First-principles data

According to rVV10, HfSe2Te2Zr [Cm] has an average DOS within approximately ±0.2 eV of the Fermi level of 0.201 states/eV per atom. At the LDA level, Pb3Si2Sn3 [P3m1] shows an average DOS within approximately ±0.2 eV of the Fermi level of 0.175 states/eV per atom, a modulus of rigidity (Hill average) of 24.39 GPa, an aggregate Young's modulus Y (VRH) of 62.51 GPa, a c11 of 80.65 GPa, a c12 of 34.96 GPa and a c13 of 24.55 GPa. At the LDA level, CuHfRhZn [I-4m2] shows an average DOS within approximately ±0.2 eV of the Fermi level of 0.402 states/eV per atom and an avg. Fermi velocity vF of 2.509 10⁵ m/s. At the vdW-DF3-opt1 level, Ag2HfZr3 [P4mm] shows an average DOS within approximately ±0.2 eV of the Fermi level of 0.636 states/eV per atom. According to HSE06, Mo3VSi4 [Pmmm] has an average DOS within approximately ±0.2 eV of the Fermi level of 0.521 states/eV per atom. At the HSE06 level, MgYPdCu [F-43m] shows an average DOS within approximately ±0.2 eV of the Fermi level of 0.527 states/eV per atom and an avg. Fermi velocity vF of 7.302 10⁵ m/s. According to HSE03, Al2Sc [P6/mmm] has an average DOS within approximately ±0.2 eV of the Fermi level of 0.325 states/eV per atom and an avg. Fermi velocity vF of 5.963 10⁵ m/s. At the r²SCAN level, B6MoSc2 [P6/mmm] shows an average DOS within approximately ±0.2 eV of the Fermi level of 0.149 states/eV per atom, a modulus of rigidity (Hill average) of 228.0 GPa, an aggregate Young's modulus Y (VRH) of 516.5 GPa, a c11 of 593.1 GPa, a c12 of 43.57 GPa and a c13 of 117.5 GPa. At the BEEF-vdW level, Ba3Ca [Pm-3m] (cell parameters taken from Ba3Sr) shows an average DOS within approximately ±0.2 eV of the Fermi level of 1.885 states/eV per atom and an avg. Fermi velocity vF of 1.767 10⁵ m/s. According to r²SCAN, Ir2NbRu4Ta [I4/mmm] (cell parameters taken from TaNbRu4Ni2) has an average DOS within approximately ±0.2 eV of the Fermi level of 0.838 states/eV per atom. According to HSE06, InNi4Sc [Cmmm] has an average DOS within approximately ±0.2 eV of the Fermi level of 0.467 states/eV per atom. According to PBEsol, MoNbW4 [C2/m] ([010] axis strained by +3%, remaining dimensions unchanged) has an average DOS within approximately ±0.2 eV of the Fermi level of 0.408 states/eV per atom, an elastic strain energy of 19.56 meV/atom and a uniaxial stress (+ tensile, − compressive) of 12.77 GPa.